DFT results

At the GGA-PBEsol level, the band of the Si-O stretch of OH bonded to Si (mixed with the bend of OH bonded to Si; motion of the slab's own bonds; the lower in wavenumber of 2 such; one mode per cell) at the reacting site before the step O-HfCl3* + Me2NNH2 → O-HfCl2(NHNMe2)* + HCl (earlier: HfCl4 binds at O-H and loses Cl as HCl) on α-cristobalite SiO₂(101) surface with 4.9 single silanol groups per nm² (1.6 nm² supercell) (remark: not checked against measurements; rough, from few k-points) shows a sum of the two in-plane components of the infrared intensity per cell of 240 km/mol.